- Sc-Ni-Ir compound Sc3Ni2Ir (#123): r2SCAN meta-GGA spectral width of the indefinite-permittivity range 0.00 eV, average imaginary part of the interband relative permittivity (800–2500 nm) 29
- C32H26CrN6S8 (#2): r²SCAN+rVV10 2p orbital population per C atom (occupied states) 2.6, centre of gravity of the occupied C 2p states with respect to the top of the valence band -5.76 eV, 3p orbital population per S atom (occupied states) 4.0, centre of gravity of the occupied S 3p states with respect to the top of the valence band -3.74 eV
- LaSbO3 (R3m): r²SCAN with spin–orbit coupling magnitude of the valence-band spin splitting 17 meV, SOC-induced conduction-band spin splitting 0.00 meV, CB spin-splitting coefficient α 0.13 eV Å
- HfPN3 (#15): r2SCAN meta-GGA CBM effective mass 0.91 m₀
- K3AcNb2O8 (P-3m1): HSE06 hybrid DFT calculated bandgap energy 5.63 eV
- KNpO2(NO3)3 (C2/c): r2SCAN meta-GGA single-crystal elastic constant C11 30.0 GPa, single-crystal elastic constant C12 9.6 GPa, single-crystal elastic constant C13 10.1 GPa, single-crystal elastic constant C22 15.6 GPa, single-crystal elastic constant C23 14.2 GPa, single-crystal elastic constant C33 26.5 GPa
- YInGa2S6 (yttrium indium gallium sulfide) (#15): r2SCAN meta-GGA shortest Ga–S distance 2.25 angstrom, shortest In–S distance 2.54 angstrom, shortest Y–S distance 2.70 angstrom
- Fe-Ni-Pt compound Fe4Ni3Pt (#51): r2SCAN meta-GGA absolute local spin moment on Fe including SOC 3.02 μ_B, absolute local spin moment on Ni including SOC 0.80 μ_B, absolute local spin moment on Pt including SOC 0.35 μ_B, net spin moment with SOC 14.13 μB per formula unit
- Zr-Ni-Ir compound Zr6NiIr5 (#71): r2SCAN meta-GGA atomic volume 17.6 A^3/atom
- Fr3Pu2Cl8 (francium plutonium chloride) (#2): r²SCAN+rVV10 atomic volume 36.1 A^3/atom
- K2TiF8 (potassium titanium fluoride) (#12): r²SCAN shifted to the HSE06 gap long-wavelength refractive index 1.45, ion-clamped dielectric constant 2.11, refractive index at 589 nm 1.46, Δn(λ → ∞) 0.104, optical birefringence at 589 nm 0.113, constringence 54
- Mg2Cr3TiS8 (magnesium chromium titanium sulfide) (#166): r2SCAN meta-GGA average on-site plus induced spin moment μs per Cr 3 μ_B, average on-site plus induced spin moment μs per Ti 1 μ_B